{"compound": "Cr2MoRh6Pt3", "space_group": "C2/m, monoclinic", "method": "SevenNet-0 (machine-learned potential)", "bulk modulus K [GPa]": 244}
{"compound": "Ti6Ga2N", "space_group": "P-3m1, trigonal", "method": "PET-OMat-S (machine-learned potential)", "bulk modulus K [GPa]": 132}
{"compound": "BaB2HfO6", "space_group": "R-3c, rhombohedral", "method": "SevenNet-l3i5 (machine-learned potential)", "bulk modulus K [GPa]": 90}
{"compound": "CsKSb2O4", "space_group": "C2", "method": "PBEsol", "remark": "doubtful: it relaxed to a cell whose proportions differ from the given one's by over 8%", "bulk modulus K [GPa]": 20}
{"compound": "Cs2RbPF6", "space_group": "Fm-3m, cubic", "method": "LDA", "bulk modulus K [GPa]": 55}
{"compound": "MgTl2S4", "space_group": "R-3m, rhombohedral", "method": "rVV10", "bulk modulus K [GPa]": 37}
{"compound": "Rh2AgZn3", "space_group": "Cmmm, orthorhombic", "method": "PBEsol", "bulk modulus K [GPa]": 170}
{"compound": "Rb4CdP2", "space_group": "R-3m, rhombohedral", "method": "HSE06", "bulk modulus K [GPa]": 15}